The Cd impurity on the (111) surface of Ni (nickel) (Fm3̄m) (top-layer Cd_Ni substitution midway between A steps, unreconstructed (557) vicinal with 12.0 Å wide terraces, 1 Cd per 7.3 Å of step) was studied in DFT (PBEsol), where its magnetic moment of Cd equals 0.0 μB.